Simulation summary

LuScS2 (P-3m1, trigonal) / PET-OMat-S (machine-learned potential) / C44 78.73 GPa / νH 0.276 / speed of sound (longitudinal, polycrystalline) 5.206 km/s / shear sound speed (polycrystalline) 2.894 km/s / Debye temperature from elastic constants 360.7 K